Simulation summary

SnGe2Si5 in Pmm2, -2.4% biaxial strain in the (100) plane
functional: GFN1-xTB (tight binding)
theoretical E_g: 0.0 eV

MoFeTi in #74
functional: PET-OMat-S (machine-learned potential)
ΔH_f: -0.1 eV per atom

In2Ga4NP4As in P1, -1% biaxial strain in the (100) plane
functional: HSE06
cell volume per atom: 20 Å3/atom

Sn2Ir in #225
functional: PBEsol
D(E) averaged from about 0.4 eV below to about 0.4 eV above E_F: 0.446 states/eV per atom

Ga3InBa in #119
functional: r²SCAN
cell volume per atom: 24 Å3/atom

TaCa4SbN6 in #5
functional: HSE06
theoretical E_g: 2.5 eV

Ir6Hf3InMg2 in #71
functional: r2SCAN+rVV10
D(E) averaged from about 0.4 eV below to about 0.4 eV above E_F: 0.240 states/eV per atom

InYBr6 in #5
functional: r2SCAN+rVV10
remark: doubtful
hole effective mass m_h* harmonically averaged over directions: 1.493 m_e

Ca2ZnPtN in P4/mmm
functional: PBEsol
product of resistivity and electron mean free path in the ab plane: 15.39 10⁻¹⁶ Ω m²
ρ × λ parallel to the c axis: 12.81 10⁻¹⁶ Ω m²
Poisson's ratio (Voigt–Reuss–Hill average): 0.277
polycrystalline P-wave velocity: 4.566 km/s
S-wave velocity of the polycrystalline material: 2.536 km/s
elastic Debye temperature θ_D: 323.0 K

RuSrBa2O6 in #148
functional: HSE06
remark: not the ground state
ΔH_f: -2.1 eV per atom

ordered Ba0.5Sr0.5C2 in #2
functional: GW (G₀W₀@r2SCAN)
theoretical E_g: 4.2 eV

RaAl2Br6 in R3
functional: LAK
average electron effective mass: 1.51 m_e

Zn2RhSc3 in #123
functional: HSE06
D(E) averaged from about 0.2 eV below to about 0.2 eV above E_F: 0.518 states/eV per atom

Fe2SrSb2 in #164
functional: LDA
D(E) averaged from about 0.2 eV below to about 0.2 eV above E_F: 0.780 states/eV per atom
spin polarization near the Fermi level: -34.39 %
largest local spin magnetic moment μ_spin: 2.086 μ_B

HfV2SiC4 in P3m1, on the lattice of HfCr2SiC4
functional: PBEsol
remark: without LO-TO splitting
highest-frequency Γ mode without LO–TO splitting: 752 cm⁻¹

Au3RbTe2 in #164
functional: M06-2X
theoretical minimum direct energy gap: 5.046 eV

ZnBeTe2 in #26
functional: r²SCAN
remark: without LO-TO splitting
highest-frequency Γ mode without LO–TO splitting: 464 cm⁻¹

Be3As2 in #194
functional: r2SCAN+D4
cell volume per atom: 15 Å3/atom

GaY3MgSi in #139
functional: PBEsol
ΔH_f: -0.4 eV per atom

Cu3Ag2Ta in #99, under 16 GPa
functional: r²SCAN
unit cell dimension a: 2.737 Å
lattice parameter c: 10.62 Å
mass per unit volume: 12.27 g cm⁻³
mean nearest-neighbour (NN) spacing: 2.542 Å
min. Ag–1NN distance: 2.611 Å
longest Ag–neighbour distance in the first coordination sphere: 3.152 Å

Cu2HgSiSe4 in I-42m, -4.5% biaxial strain in the (001) plane, other dimensions held
functional: OFR2
total energy per atom referenced to zero strain: 49.32 meV atom⁻¹
average in-plane stress (tensile positive): -8.696 GPa

AlBNP in Pmc21, +1% biaxial strain in the (001) plane
functional: LMBJ
theoretical E_g: 1.6 eV

Al2CuZr in #63
functional: r²SCAN
electron-phonon resistivity at 300 K: 72 μΩ cm

Al2Co3 in #166
functional: PBEsol
cell volume per atom: 12 Å3/atom

Cd3Be2STe4 in #160
functional: HSE06
theoretical minimum direct energy gap: 1.373 eV

AgCoBa2C in #123
functional: mBEEF
D(E) averaged from about 0.2 eV below to about 0.2 eV above E_F: 0.554 states/eV per atom

PdNb2 in #69, under biaxial strain of +1% in the (100) plane
functional: PET-MAD-S 1.6 (machine-learned potential)
cell volume per atom: 17 Å3/atom

Pt3Ru in #65
functional: LDA
D(E) averaged from about 0.2 eV below to about 0.2 eV above E_F: 1.563 states/eV per atom
average Fermi velocity: 3.084 10⁵ m/s

Al5GaP6 in #21
functional: PBEsol
remark: without LO-TO splitting
highest-frequency Γ mode without LO–TO splitting: 447 cm⁻¹

Mo2WVSi8 in #123
functional: rev-vdW-DF2
D(E) averaged from about 0.4 eV below to about 0.4 eV above E_F: 0.244 states/eV per atom

In4Al3P7 in R3m
functional: PBEsol
remark: doubtful
average high-frequency dielectric constant: 9.725
directionally averaged long-wavelength refractive index: 3.119

AgY2C in #166
functional: HSE06
ΔH_f: -0.3 eV per atom